S2Se2SnTi [P-3m1]; r2SCAN50 (remark: doubtful); theoretical widest gap in the density of states around EF: 3.292 eV; theoretical energy gap between occupied and unoccupied states: 3.292 eV
AgAlSSe [I212121]; HSE06; theoretical widest gap in the density of states around EF: 2.670 eV; theoretical energy gap between occupied and unoccupied states: 2.670 eV
K2HgGeI6 [R3]; DD-RSH-CAM; theoretical widest gap in the density of states around EF: 3.740 eV; theoretical energy gap between occupied and unoccupied states: 3.740 eV
NbO8ScSi2 [I-4], neutral F_i center, 48-atom supercell; r2SCAN+D3(BJ); theoretical widest gap in the density of states around EF: 1.940 eV; theoretical energy gap between occupied and unoccupied states: 0.874 eV
Cd2Hg3Se6Zn [P3m1], S_Se center (next to 1 Cd and 3 Hg), 1 of 24 replaced; HSE06; theoretical widest gap in the density of states around EF: 0.589 eV; theoretical energy gap between occupied and unoccupied states: 0.589 eV
Br2Cs2ORb2 [I4/mmm], Cl_O center, 1 of 5 replaced; PBEsol; theoretical widest gap in the density of states around EF: 0.994 eV; theoretical energy gap between occupied and unoccupied states: 0.000 eV
Al6PAs3Sb2 [Pm], neutral Li interstitial, 24-atom cell; LAK; theoretical widest gap in the density of states around EF: 1.497 eV; theoretical energy gap between occupied and unoccupied states: 0.000 eV
Hf2PtSe3Te3, neutral V_Hf center (next to 3 Se and 3 Te) in a sheet, 27-atom supercell; vdW-DF3-opt2; theoretical widest gap in the density of states around EF: 0.247 eV; theoretical energy gap between occupied and unoccupied states: 0.000 eV